Calculated properties

Task: estimate the vdW-DF3-opt2 result for TlF [P4/nmm] (external pressure of 2 GPa) (remark: without LO-TO splitting).
Answer: top optical phonon 217 cm-1

Task: estimate the DFT-r2SCAN result for In₂Ga₂AlP₅ [Imm2].
Answer: mean electron mass 0.16 m_e

Q: What does DFT-r2SCAN give for Cu₂Al₂SeS₃ [Pm]?
A: The energy of formation is -0.78 eV/atom.

Task: estimate the PBEsol+DMFT result for Pd₃Te₂ [R32].
Answer: largest lasting moment of a d shell in the paramagnet 0.018 μB, largest instantaneous moment of a d shell 0.736 μB and mass enhancement of the quasiparticles 1.040